Task: estimate the r²SCAN+U+rVV10 result for PbFe2I8 (C2/m).
Answer: cell volume per atom 42 A^3/atom